Computed values

orthorhombic Ba4Ce2O7 [Cmce] was studied in r²SCAN, where its largest site-resolved magnetic moment equals 0.64 μB, its net magnetization equals 0.00 T and its FM stabilisation energy against the most favourable competing order equals -2 meV per magnetic atom.

trigonal Ca2GdO3 [P-3m1] was studied in HSE06 (remark: the magnetic order is undecided), where its largest site-resolved magnetic moment equals 7.00 μB, its net magnetization equals 0.00 T and its FM stabilisation energy against the most favourable competing order equals -28 meV per magnetic atom.

Within r²SCAN, orthorhombic CoNbRu [Imma] is found to have a largest site-resolved magnetic moment of 1.70 μB, a net magnetization of 0.50 T, an absolute spin polarisation at the Fermi level of 11 % and a FM stabilisation energy against the most favourable competing order of 34 meV per magnetic atom.

Cr2O(PO4) [C2/c] was studied in r2SCAN+U+rVV10, where its largest site-resolved magnetic moment equals 3.03 μB, its net magnetization equals 0.00 T and its FM stabilisation energy against the most favourable competing order equals -100 meV per magnetic atom.

orthorhombic As2MnSr2 [Cmc2_1] was studied in r2SCAN+rVV10, where its largest site-resolved magnetic moment equals 4.14 μB, its net magnetization equals 0.00 T and its FM stabilisation energy against the most favourable competing order equals -75 meV per magnetic atom.

LaMnSb2 [P4/nmm] was studied in r2SCAN+rVV10 (remark: the magnetic order is undecided), where its largest site-resolved magnetic moment equals 4.15 μB, its net magnetization equals 0.00 T, its absolute spin polarisation at the Fermi level equals 0.00 % and its FM stabilisation energy against the most favourable competing order equals -1 meV per magnetic atom.

triclinic Ba3KMg8O32P8 [P-1] was studied in r2SCAN0 (remark: the magnetic order is undecided), where its largest site-resolved magnetic moment equals 0.23 μB and its net magnetization equals 0.01 T.

rhombohedral Cl9Cs3Hg2Mn [R-3m] was studied in r2SCAN+rVV10, where its largest site-resolved magnetic moment equals 4.45 μB, its net magnetization equals 0.00 T and its FM stabilisation energy against the most favourable competing order equals -1 meV per magnetic atom.

YMnSn2 [Pbam] was studied in r²SCAN, where its largest site-resolved magnetic moment equals 3.95 μB, its net magnetization equals 0.47 T, its absolute spin polarisation at the Fermi level equals 9 % and its FM stabilisation energy against the most favourable competing order equals 6 meV per magnetic atom.

Within r²SCAN, cubic BiMn15Ni16 [Fm-3m] is found to have a largest site-resolved magnetic moment of 3.82 μB, a net magnetization of 2.06 T, an absolute spin polarisation at the Fermi level of 57 % and a FM stabilisation energy against the most favourable competing order of 20 meV per magnetic atom.

monoclinic Al8Ca3IrO16 [Cm] was studied in r²SCAN (remark: the magnetic order is undecided), where its largest site-resolved magnetic moment equals 2.00 μB, its net magnetization equals 0.12 T and its FM stabilisation energy against the most favourable competing order equals -1 meV per magnetic atom.

Within r²SCAN, cubic CoGa2O4 (cobalt gallate) [Fd-3m] is found to have a largest site-resolved magnetic moment of 2.45 μB, a net magnetization of 0.00 T and a FM stabilisation energy against the most favourable competing order of -14 meV per magnetic atom.

orthorhombic Cl7Cs2Mn2 [Cmmm] was studied in r2SCAN+U+rVV10, where its largest site-resolved magnetic moment equals 4.05 μB, its net magnetization equals 0.00 T, its absolute spin polarisation at the Fermi level equals 0.00 % and its FM stabilisation energy against the most favourable competing order equals -22 meV per magnetic atom.

Within OFR2, MnFe2Co3 [P4/mmm] is found to have a largest site-resolved magnetic moment of 3.15 μB, a net magnetization of 2.39 T, an absolute spin polarisation at the Fermi level of 46 % and a FM stabilisation energy against the most favourable competing order of 151 meV per magnetic atom.

BaRh [P-3m1] was studied in r²SCAN, where its largest site-resolved magnetic moment equals 0.43 μB, its net magnetization equals 0.11 T, its absolute spin polarisation at the Fermi level equals 65 % and its FM stabilisation energy against the most favourable competing order equals 15 meV per magnetic atom.

Within r²SCAN, triclinic O16P4Y3Zr [P1] (remark: the magnetic order is undecided) is found to have a largest site-resolved magnetic moment of 0.47 μB, a net magnetization of 0.04 T and a FM stabilisation energy against the most favourable competing order of -1 meV per magnetic atom.

Within r²SCAN, cubic Ga4La3Ni4 [I-43m] is found to have a largest site-resolved magnetic moment of 0.25 μB, a net magnetization of 0.07 T, an absolute spin polarisation at the Fermi level of 66 % and a FM stabilisation energy against the most favourable competing order of 7 meV per magnetic atom.

Within r²SCAN, hexagonal MnNi3Sc2 [P6_3/mmc] is found to have a largest site-resolved magnetic moment of 3.32 μB, a net magnetization of 0.48 T, an absolute spin polarisation at the Fermi level of 20 % and a FM stabilisation energy against the most favourable competing order of 88 meV per magnetic atom.

Within r²SCAN, monoclinic Ge16O56TiY15 [Cm] (remark: the magnetic order is undecided) is found to have a largest site-resolved magnetic moment of 0.68 μB and a net magnetization of 0.01 T.

Within r2SCAN+U, orthorhombic Ba16Mo8O48PrSc7 [Fmmm] (remark: 4f moments left out; the magnetic order is undecided) is found to have a largest site-resolved magnetic moment of 0.53 μB, a net magnetization of 0.04 T and a FM stabilisation energy against the most favourable competing order of -12 meV per magnetic atom.

orthorhombic GaIn11O48W12 [Cmmm] was studied in r2SCAN+U (remark: the magnetic order is undecided), where its largest site-resolved magnetic moment equals 0.45 μB, its net magnetization equals 0.00 T and its FM stabilisation energy against the most favourable competing order equals 0.0 meV per magnetic atom.

orthorhombic Al4GdMn [Pmma] was studied in r²SCAN, where its largest site-resolved magnetic moment equals 7.18 μB, its net magnetization equals 0.58 T, its absolute spin polarisation at the Fermi level equals 69 % and its FM stabilisation energy against the most favourable competing order equals -67 meV per magnetic atom.

Within r2SCAN+rVV10, orthorhombic CrNiO8Pr2Sr2 [Amm2] (remark: 4f moments left out; the magnetic order is undecided) is found to have a largest site-resolved magnetic moment of 1.66 μB and a net magnetization of 0.26 T.

monoclinic C2Fe17Y2 [C2/m] was studied in r²SCAN, where its largest site-resolved magnetic moment equals 2.96 μB, its net magnetization equals 1.81 T, its absolute spin polarisation at the Fermi level equals 19 % and its FM stabilisation energy against the most favourable competing order equals 57 meV per magnetic atom.

Within B3LYP, cubic CuMg26Se27 [Fm-3m] (remark: the magnetic order is undecided) is found to have a largest site-resolved magnetic moment of 0.25 μB and a net magnetization of 0.01 T.

Within r²SCAN, orthorhombic O4VZn2 [Imma] is found to have a largest site-resolved magnetic moment of 0.77 μB, a net magnetization of 0.00 T and a FM stabilisation energy against the most favourable competing order of -16 meV per magnetic atom.

tetragonal DyScTe [P4/nmm] was studied in r²SCAN (remark: 4f moments left out; the magnetic order is undecided), where its largest site-resolved magnetic moment equals 0.48 μB, its net magnetization equals 0.00 T, its absolute spin polarisation at the Fermi level equals 0.00 % and its FM stabilisation energy against the most favourable competing order equals -2 meV per magnetic atom.

Within r²SCAN, orthorhombic Ir2Mn [Cmmm] is found to have a largest site-resolved magnetic moment of 3.44 μB, a net magnetization of 0.00 T, an absolute spin polarisation at the Fermi level of 0.00 % and a FM stabilisation energy against the most favourable competing order of -175 meV per magnetic atom.

TiSCl [Pmmn] was studied in r2SCAN+rVV10, where its largest site-resolved magnetic moment equals 0.52 μB, its net magnetization equals 0.00 T, its absolute spin polarisation at the Fermi level equals 0.00 % and its FM stabilisation energy against the most favourable competing order equals -13 meV per magnetic atom.

trigonal GdLa2O3 [P-3m1] was studied in r²SCAN, where its largest site-resolved magnetic moment equals 6.89 μB, its net magnetization equals 0.00 T, its absolute spin polarisation at the Fermi level equals 0.00 % and its FM stabilisation energy against the most favourable competing order equals -12 meV per magnetic atom.

Within PBE0, monoclinic AuGe2O48Si21 [C2] (remark: the magnetic order is undecided) is found to have a largest site-resolved magnetic moment of 0.25 μB and a net magnetization of 0.01 T.

monoclinic Al4Ca12Fe3O48Si4YZr8 [C2] was studied in r2SCAN+U (remark: the magnetic order is undecided), where its largest site-resolved magnetic moment equals 3.79 μB, its net magnetization equals 0.06 T and its FM stabilisation energy against the most favourable competing order equals -5 meV per magnetic atom.